formula & symmetry & functional & mean distance from the Co site to its 13 nearest neighbours [Å] \\
\hline
Co2SiGe & P21 & DFT (PBEsol) & 2.562 \\